DFT results

With r²SCAN with spin–orbit coupling, we obtain for hole-type charge carriers in orthorhombic Sr3Rh8B6 (Fmmm) (remark: The undoped crystal's own electrons and holes change the coefficient by 10 μV/K or more up to 10²¹ per cm³ at 300 K, up to 10²¹ at 600 K and up to 10²¹ at 900 K, and the second set's often at heavier doping and lower temperature too. Those values, of which some even have their sign reversed, hang on the overlap, and on giving electrons and holes the same relaxation time. r2SCAN can close a real gap. HSE06 gives these bands no gap) a Seebeck coefficient at 600 K (doping 1e+18 per cm³) of 2 μV/K, a Seebeck coefficient at 600 K (doping 1e+19 per cm³) of 2 μV/K, a Seebeck coefficient at 600 K (doping 1e+20 per cm³) of 2 μV/K and a Seebeck coefficient at 600 K (doping 1e+21 per cm³) of -3 μV/K.

With DFT-r2SCAN, we obtain for trigonal PdTiTeO6 (P-31c) (calculated at 600 K) a frequency below which heat is carried (50%) of 65 cm-1 and a frequency below which heat is carried (90%) of 176 cm-1.

With r²SCAN with spin–orbit coupling, we obtain for electron transport in triclinic C10H12O14Y2 (P-1) (remark: The electrons are so heavy that they may hop rather than move in bands, which the calculation assumes) a Seebeck coefficient at 300 K (doping 1e+18 per cm³) of -751 μV/K, a Seebeck coefficient at 300 K (doping 1e+19 per cm³) of -553 μV/K, a Seebeck coefficient at 300 K (doping 1e+20 per cm³) of -353 μV/K and a Seebeck coefficient at 300 K (doping 1e+21 per cm³) of -140 μV/K.

With HSE06 with spin–orbit coupling, we obtain for trigonal Pb2Bi2Se5 (P-3m1) a undoped conductivity over relaxation time (a, 300 K) of 0.0026 ×10¹⁸ per Ω m s, a undoped conductivity over relaxation time (a, 600 K) of 0.17 ×10¹⁸ per Ω m s, a undoped conductivity over relaxation time (a, 900 K) of 0.94 ×10¹⁸ per Ω m s, a undoped conductivity over relaxation time (c, 300 K) of 0.00089 ×10¹⁸ per Ω m s, a undoped conductivity over relaxation time (c, 600 K) of 0.059 ×10¹⁸ per Ω m s and a undoped conductivity over relaxation time (c, 900 K) of 0.33 ×10¹⁸ per Ω m s.

Calculations on tetragonal lead-tin yellow type I (Pb2SnO4) (P42/mbc) with DFT-r2SCAN yield a mean phonon frequency (Pb) of 92 cm-1, a mean phonon frequency (Sn) of 204 cm-1 and a mean phonon frequency (O) of 401 cm-1.

With r²SCAN with spin–orbit coupling, we obtain for Ba4Bi3SbO12 (C2/m) (remark: The undoped crystal's own electrons and holes change the coefficient by 10 μV/K or more up to 10¹⁸ per cm³ at 900 K, and the second set's often at heavier doping and lower temperature too. Those values hang on the gap, and on giving electrons and holes the same relaxation time. r2SCAN usually makes a gap too narrow. HSE06 gives these bands a gap of 1.33 eV) a undoped Seebeck coefficient (best conducting, 600 K) of -58 μV/K, a undoped Seebeck coefficient (best conducting, 900 K) of 18 μV/K, a undoped Seebeck coefficient (second, 600 K) of 112 μV/K, a undoped Seebeck coefficient (second, 900 K) of 98 μV/K, a undoped Seebeck coefficient (third, 600 K) of -356 μV/K and a undoped Seebeck coefficient (third, 900 K) of -150 μV/K.

With HSE06 with spin–orbit coupling, we obtain for electron transport in triclinic Ba3Nb2O2(PO4)4 (P-1) (remark: The electrons are so heavy that they may hop rather than move in bands, which the calculation assumes) a Seebeck coefficient at 900 K (doping 1e+18 per cm³) of -781 μV/K, a Seebeck coefficient at 900 K (doping 1e+19 per cm³) of -583 μV/K, a Seebeck coefficient at 900 K (doping 1e+20 per cm³) of -384 μV/K and a Seebeck coefficient at 900 K (doping 1e+21 per cm³) of -177 μV/K.

Calculations on tetragonal Y3Ge6N11 (P4bm) with DFT-HSE06 yield an electronic permittivity of 5.04, a refractive index of 2.24, a birefringence of 0.006, a reflectance below the gap of 0.147 and an electronic polarisability of 36.8 Å³ per formula unit.

With DFT-r2SCAN, we obtain for Aurivillius-phase Bi2W2O9 (Pbcn) (calculated at 600 K) a lattice thermal conductivity (a) of 1.1 W/(m K), a lattice thermal conductivity (b) of 1.6 W/(m K) and a lattice thermal conductivity (c) of 1.8 W/(m K).

With r²SCAN with spin–orbit coupling, we obtain for electron transport in tetragonal bismuth pentafluoride (BiF5) (I4/m) a highest power factor over relaxation time (300 K) of 3.9 ×10¹⁰ W/(m K² s), a highest power factor over relaxation time (600 K) of 11 ×10¹⁰ W/(m K² s) and a highest power factor over relaxation time (900 K) of 19 ×10¹⁰ W/(m K² s).

Calculations on monoclinic SrCa3Cu2O6 (Cm) with DFT-r2SCAN yield an isochoric specific heat at 298 K of 0.580 J/(g K).

Calculations on LaVO4 (I41/a) with DFT-r2SCAN yield a highest polar longitudinal frequency of 913 cm-1.

With DFT-r2SCAN, we obtain for orthorhombic Ca2BiO2(AsO4) (Cmc21) (calculated at 300 K) a median speed (heat carriers along the best direction) of 2.0 km/s and a median lifetime (heat carriers along the best direction) of 7.1 ps.

With DFT-r2SCAN, we obtain for YAg2InO4 (P-3m1) a rms displacement at 298 K (O, c) of 0.082 Å and a rms displacement at 298 K (O, perpendicular to c) of 0.090 Å.

Calculations on monoclinic Ba2Mg2As2O (C2/m) with DFT-r2SCAN yield a mean on site force constant (Ba) of 62 N/m, a mean on site force constant (Mg) of 123 N/m, a mean on site force constant (As) of 97 N/m and a mean on site force constant (O) of 113 N/m.

With HSE06 with spin–orbit coupling, we obtain for hole-type charge carriers in rhombohedral MgCdTeSe (R3m) a highest power factor over relaxation time (300 K) of 5.7 ×10¹⁰ W/(m K² s), a highest power factor over relaxation time (600 K) of 12 ×10¹⁰ W/(m K² s) and a highest power factor over relaxation time (900 K) of 17 ×10¹⁰ W/(m K² s).